Simulation summary

r²SCAN predicts that the point defect La_Y (next to 3 P and 3 Te) in rhombohedral Y8P3Te4Se [#166] (site fraction 1/16) has a ΔE_sub of -0.1 eV.
HSE03+SOC predicts that the (100) face of tetragonal Ti2TaGe2 [#127] (10.2 Å slab) (remark: doubtful: it includes the strain energy of another functional's geometry) has a surface energy σ of 2.5 J/m2.
HSE06 gives a thin film exposing the (11-20) face of Ni2CuIn2 (ca. 8 Å thick, in the ordered crystal's own setting, outermost In sites occupied by Al) (remark: doubtful) an electronic density of states near the Fermi level (within about 0.2 eV) of 0.404 states/eV per atom.
GW (G0W0@r²SCAN) gives the point defect Sb_Zr in zircon (ZrSiO4) (site fraction 1/8) a calculated largest energy gap near the Fermi level of 2.510 eV and a calculated E_LUMO − E_HOMO of 1.859 eV. Measurements on undoped ZrSiO4 (body-centred tetragonal, I41/amd) find a band gap of 6.5 eV (approximate experimental value).
GGA-PBEsol gives rhombohedral FrRhF6 [#148] (remark: without LO-TO splitting) a top zone-centre optical mode of 631 cm-1.
HSE06 gives a 2D slab of chromium(III) iodide an ionisation energy of 6.5 eV.
r²SCAN+SOC gives F substituting for O (3-fold site) in SrCu2O3 [Cmmm] (5.56% F) an electronic density of states near the Fermi level (within about 0.4 eV) of 0.307 states/eV per atom.
r²SCAN+rVV10 predicts that a 2D slab of rhombohedral Te2As2S [#166] (2 ML) (remark: doubtful) has a direction-averaged hole mass mh (harmonic mean) of 0.258 mₑ.
r²SCAN+rVV10 predicts that the (110) face of tetragonal Hf3Fe2Cu [#123] (8.7 Å slab) has an electronic density of states near the Fermi level (within about 0.2 eV) of 0.728 states/eV per atom.
HSE06 gives the point defect Mn_V in tetragonal VCr3 [#123] (site fraction 1/8) a ΔE_sub of 2.0 eV.
r²SCAN predicts that rhombohedral RuIr3S8 [#148] has an electronic density of states near the Fermi level (within about 0.4 eV) of 0.599 states/eV per atom and an alloy formation enthalpy from the Pa-3 parent compounds IrS2 and RuS2 of 11.56 meV atom⁻¹.
GGA-PBEsol predicts that Sc substituting for Mo in Mg2Mo3O8 [P63mc] (1 in 6) (remark: doubtful: this method may have relaxed the cell to another structure than the given one) has a ΔE_sub of -2.9 eV.
TASK gives the (010) face of monoclinic In2AlAs2Sb [#8] (10.8 Å slab) an ionisation energy of 5.1 eV.
HSE06 predicts that the (010) face of orthorhombic Hg2Zn3Se4Te [#44] (6.3 Å slab) has an ionisation energy of 5.3 eV.
r²SCAN+rVV10 predicts that the point defect Se_V^{0} in orthorhombic MoVSe4 [#51] (24-atom host supercell) (remark: doubtful) has a net spin magnetization integrated over the cell of 2.442 μB.
HSE06 gives the (110) face of monoclinic NiPS [#14] (7.7 Å slab) (remark: doubtful: it includes the strain energy of another functional's geometry) a surface energy σ of 0.7 J/m2.